Simulation summary

The band of the bend of OH bonded to Si (mixed with the Si-O stretch of OH bonded to Si; motion of the slab's own bonds; the lower in wavenumber of 2 such; one mode per cell) at the reacting site before the step O-MoCl4* + BEt3 → O-MoEtCl3* + BEt2Cl (earlier: MoCl5 binds at O-H and loses Cl as HCl) on α-cristobalite SiO2(101) with a single-silanol density of 4.9 nm⁻² (1.6 nm² cell) was studied in r²SCAN+rVV10 (remark: such values missed their lab check in r2SCAN+rVV10), where its harmonic vibrational frequency equals 896 1/cm.